First-principles data

We ran DFT-r2SCAN on VNi8 in I4/mmm and found that its unit cell dimension a is 7.413 Å, its c lattice constant is 3.484 Å, its calculated density is 9.030 g cm⁻³ and its average nearest-neighbour interatomic distance is 2.457 Å.

We ran DFT (LDA) on C10H8N2 in P21/c (remark: doubtful) and found that its hole effective mass m$_{h}$* harmonically averaged over directions is 4.602 m_e.

We ran r2SCAN+D3(BJ) on Ga4Al4Te3SeS4 in P3m1 and found that its V/N is 25.3 A^3/atom.

When Ru$_{12}$Mo in Im$\bar{3}$, no. 204 (fixed MoAl$_{12}$ cell) is calculated with PBEsol+DMFT, the maximum dynamically screened moment of a d shell in the paramagnetic state is 0.216 Bohr magnetons, the largest unscreened (instantaneous) d-shell local moment is 1.820 Bohr magnetons and the quasiparticle mass renormalization is 1.283.

We ran DFT-PBEsol on NiMnCu$_{4}$Ge$_{2}$S$_{8}$ in Amm2, no. 38 and found that its formation enthalpy is -0.39 eV per atom.

When CoErC in P4$_{2}$/mmc, no. 131 (uniaxial [100] strain of -1.6%) is calculated with DFT-HSE06, the calculated bandgap energy is 0.00 eV.

We ran PET-MAD-S 1.6 (machine-learned potential) on Zn$_{3}$Hg$_{2}$PbSe$_{6}$ in Pmm2, no. 25 (remark: without LO-TO splitting) and found that its highest optical phonon frequency at Γ is 219 cm⁻¹.

When ZrAg6Al in P4/mmm is calculated with r2SCAN+SOC, the V/N is 17.8 A^3/atom.

We ran DFT-r2SCAN on Sn$_{2}$Pb$_{2}$S$_{3}$Te in Cm, no. 8 and found that its photon energy at which the absorption coefficient reaches 10 μm⁻¹ is 1.395 eV, its reflectivity at 589 nm is 50.27 %, its n at 589 nm is 5.085, its extinction coefficient at 589 nm is 1.968, its n at 193 nm is 1.069 and its extinction coefficient at 193 nm is 1.793.

We ran DFT-PBEsol on Ni$_{5}$Co$_{2}$Ru$_{3}$ in R$\bar{3}$m, no. 166 and found that its V/N is 11.4 A^3/atom.

We ran DFT (LDA) on ordered ZrS$_{1.2}$Te$_{0.8}$ in P3m1, no. 156 and found that its calculated bandgap energy is 0.00 eV.

When GaLiNa$_{2}$F$_{6}$ in Fm$\bar{3}$m, no. 225 is calculated with DFT-r2SCAN, the V/N is 11.2 A^3/atom.

When Al$_{4}$N$_{2}$PAs in Cm, no. 8 is calculated with DFT-HSE06, the calculated bandgap energy is 0.00 eV.

When MnPb4 in Fmmm is calculated with MVS (remark: not the ground state), the magnetic moment is 0.00 μB per atom.

We ran r2SCAN+D3(BJ) on Sn$_{2}$HfS$_{6}$ in C2/m, no. 12 and found that its calculated density is 4.904 g cm⁻³, its average nearest-neighbour interatomic distance is 2.550 Å, its unit cell dimension a is 13.39 Å, its b lattice parameter is 3.641 Å, its c lattice constant is 8.757 Å and its angle β between the conventional lattice vectors a and c is 105.3 deg.

When Al$_{4}$PAsBiSb in Pm, no. 6 is calculated with DFT-r2SCAN, the calculated bandgap energy is 0.66 eV.